Calculations on BiPS<sub>4</sub> (bismuth thiophosphate) in Ibca with r2SCAN+rVV10 yield a minimum CB to CB+1 separation ΔE<sub>min</sub> around the CBM of 0.03 eV, a minimum directional electron effective mass of 0.30 m₀, a heaviest principal electron mass of 1.18 m₀, an abs(E<sub>c</sub>↑ − E<sub>c</sub>↓) of 0.00 eV, a CB to CB+1 separation ΔE at the CBM k-point of 0.14 eV and a smallest energy separation to the next band among states near the valence band maximum of 0.00 eV.

Calculations on Ga<sub>2</sub>TeS<sub>2</sub> in I4<sub>1</sub>md with r2SCAN+rVV10 yield a minimum CB to CB+1 separation ΔE<sub>min</sub> around the CBM of 0.81 eV, a minimum directional electron effective mass of 0.42 m₀, a heaviest principal electron mass of 0.45 m₀, an abs(E<sub>c</sub>↑ − E<sub>c</sub>↓) of 0.00 eV, a CB to CB+1 separation ΔE at the CBM k-point of 1.00 eV and a smallest energy separation to the next band among states near the valence band maximum of 0.00 eV.

With r2SCAN+rVV10, we obtain for ScInS<sub>3</sub> in Cmc2<sub>1</sub> a minimum CB to CB+1 separation ΔE<sub>min</sub> around the CBM of 0.00 eV, a minimum directional electron effective mass of 0.67 m₀, a heaviest principal electron mass of 5.55 m₀, an abs(E<sub>c</sub>↑ − E<sub>c</sub>↓) of 0.00 eV, a CB to CB+1 separation ΔE at the CBM k-point of 0.25 eV and a smallest energy separation to the next band among states near the valence band maximum of 0.25 eV.

With r2SCAN+rVV10, we obtain for Zn<sub>3</sub>TeS<sub>2</sub> in Cc a minimum CB to CB+1 separation ΔE<sub>min</sub> around the CBM of 0.78 eV, a minimum directional electron effective mass of 0.17 m₀, a heaviest principal electron mass of 0.18 m₀, an abs(E<sub>c</sub>↑ − E<sub>c</sub>↓) of 0.00 eV, a CB to CB+1 separation ΔE at the CBM k-point of 0.87 eV and a smallest energy separation to the next band among states near the valence band maximum of 0.08 eV.